Calculated properties

When Sc<sub>5</sub>TiRu<sub>6</sub> (space group Cmmm) is calculated with r²SCAN, the formation enthalpy is -0.61 eV per atom.
We ran r²SCAN on Y<sub>3</sub>ScAs<sub>4</sub> (space group P2/c) and found that its formation enthalpy is -1.74 eV per atom.
When Sc<sub>3</sub>NSe (space group Cmcm) is calculated with r²SCAN, the formation enthalpy is -1.55 eV per atom.
When chkalovite Na<sub>2</sub>BeSi<sub>2</sub>O<sub>6</sub> is calculated with r²SCAN, the formation enthalpy is -2.80 eV per atom.
When beta-sodium titanium pyrophosphate is calculated with r²SCAN+U, the formation enthalpy is -2.73 eV per atom.
When Cm2O2(SO4) (space group C2/c) is calculated with r²SCAN, the formation enthalpy is -2.81 eV per atom.
We ran r²SCAN on Y<sub>3</sub>S<sub>4</sub> (space group C2/m) and found that its formation enthalpy is -2.39 eV per atom.
We ran r²SCAN on ScRhPtSn (space group I-4m2) and found that its formation enthalpy is -0.93 eV per atom.
When Pd5Cu5Ag2 (space group P-1) is calculated with r²SCAN, the formation enthalpy is -0.05 eV per atom.
We ran r²SCAN on Sr<sub>2</sub>PdPt<sub>3</sub>In<sub>4</sub> (space group P-4m2) and found that its formation enthalpy is -0.79 eV per atom.
We ran r²SCAN+rVV10 on Ag2AuNpCl8 (space group P-1) and found that its formation enthalpy is -1.21 eV per atom.
When BiCuO<sub>2</sub> (space group R-3m) is calculated with r²SCAN, the formation enthalpy is -0.88 eV per atom.
We ran r²SCAN on Ti<sub>4</sub>CrAu<sub>3</sub> (space group P4/mmm) and found that its formation enthalpy is -0.33 eV per atom.
We ran r²SCAN on Ca<sub>4</sub>Ge<sub>5</sub>Si<sub>2</sub> (space group P2/m) and found that its formation enthalpy is -0.50 eV per atom.
When Ca<sub>2</sub>GaSi<sub>3</sub> (space group Fmmm) is calculated with r²SCAN, the formation enthalpy is -0.43 eV per atom.
When alpha-ThSi2-type lanthanum disilicide is calculated with r²SCAN, the formation enthalpy is -0.70 eV per atom. When LaSi2 (I41/amd) is measured, the formation enthalpy is -44.4 kcal/mol (298 K).
When Mo<sub>2</sub>AlSi<sub>3</sub> (space group P4mm) is calculated with r²SCAN, the formation enthalpy is -0.41 eV per atom.
When Li<sub>2</sub>AgBrCl<sub>2</sub> (space group Cmc2<sub>1</sub>) is calculated with r²SCAN, the formation enthalpy is -1.50 eV per atom.
We ran r²SCAN+rVV10 on MgBi<sub>2</sub> (space group C2/m) and found that its formation enthalpy is -0.06 eV per atom.
We ran r²SCAN on Ce<sub>2</sub>OsRhAs<sub>2</sub>O<sub>2</sub> (space group P-4m2) and found that its formation enthalpy is -2.02 eV per atom.
When CaPtGa<sub>3</sub> (space group Cmcm) is calculated with r²SCAN, the formation enthalpy is -0.75 eV per atom.
We ran r²SCAN on NaLiNiH<sub>4</sub> (space group I4mm) and found that its formation enthalpy is -0.29 eV per atom.
We ran r²SCAN on Ba2LaOsO6 (space group Fm-3m) and found that its formation enthalpy is -2.67 eV per atom.
We ran r²SCAN on LiYPt<sub>2</sub>Ga<sub>2</sub> (space group P-3m1) and found that its formation enthalpy is -0.99 eV per atom.